Simulation summary

1. NiCoSi2 (space group P2_1/m): DFT-r2SCAN energy above competing phases 30 meV/atom, states at Fermi level 0.33 per eV per atom
2. PtCu8Ba7Si16O48 (space group P1): DFT-HSE06 energy above competing phases 24 meV/atom
3. Zr10KO2N9 (space group P-3m1): DFT-r2SCAN energy above competing phases 32 meV/atom, states at Fermi level 0.18 per eV per atom
4. ordered Ba0.5Sr0.5Ge0.5Si1.5 (space group Pnma): DFT-r2SCAN energy above competing phases 14 meV/atom, cohesive energy 4.09 eV/atom
5. Cu4PtPd2 (space group R-3m): DFT-r2SCAN energy above competing phases 73 meV/atom
6. Be2GeSiP4 (space group I-42m): r2SCAN+rVV10 energy above competing phases 4 meV/atom
7. BaBeTe2 (space group I-42d): DFT-r2SCAN energy above competing phases 139 meV/atom
8. BaV2WO6 (space group Amm2): DFT-r2SCAN (remark: with spin-orbit coupling) energy above competing phases 32 meV/atom
9. Bi2AgCuK4 (space group C2/m): r2SCAN+rVV10 (remark: with spin-orbit coupling) energy above competing phases 51 meV/atom
10. ScNbO4 (scandium niobate) (space group C2/m): DFT-r2SCAN energy above competing phases 21 meV/atom
11. B19 IrW: DFT-r2SCAN energy above competing phases -26 meV/atom, states at Fermi level 0.59 per eV per atom
12. Ni15Y15PbTlO56 (space group C2/m): r2SCAN+U energy above competing phases 80 meV/atom
13. orthorhombic CaZrO3 (space group Pnma): DFT-r2SCAN energy above competing phases -20 meV/atom
14. Cu2Si2O5 (space group Ccc2): r2SCAN+U+rVV10 energy above competing phases 95 meV/atom
15. HgTiO3 (mercury titanate) (space group P2_1/c): DFT-r2SCAN energy above competing phases 57 meV/atom
16. Ge3SeS2 (space group Pnma): r2SCAN+rVV10 energy above competing phases 22 meV/atom
17. IrNi8Co3Sb12 (space group P-31m): DFT-r2SCAN (remark: with spin-orbit coupling) energy above competing phases 51 meV/atom
18. CoTeSe (space group Pbca): DFT-r2SCAN (remark: with spin-orbit coupling) energy above competing phases 41 meV/atom
19. LiY2SbO6 (space group P21/c): DFT-r2SCAN energy above competing phases 27 meV/atom
20. Li2Mg2Hg3Al2S9 (space group P1): r2SCAN+rVV10 energy above competing phases 44 meV/atom
21. Ta4Mg5O15 (space group P1): DFT-r2SCAN energy above competing phases 77 meV/atom, cohesive energy 6.49 eV/atom
22. NaGe10MoTe8Se4 (space group P3m1): r2SCAN+rVV10 (remark: with spin-orbit coupling) energy above competing phases 117 meV/atom
23. SnHfPb2O6 (space group R3): DFT-HSE06 (remark: with spin-orbit coupling) energy above competing phases 71 meV/atom
24. ordered ZnBe2Se0.5S2.5 (space group Cm): r2SCAN+rVV10 energy above competing phases 37 meV/atom